Calculations on KLiO [Cmce] (+0.75% shear strain between [100] and [010]) with DFT-LDA yield an energy relative to the unstrained cell of -0.012 meV/atom and a shear stress of 0.006 GPa.

In the lab, CuBr (F-43m) at ambient pressure shows a band gap of 2.94 eV (298 K). Calculations on γ-copper(I) bromide [F-43m] (at 0.5 GPa) with DD-r²SCANH yield a computed smallest direct gap of 1.723 eV.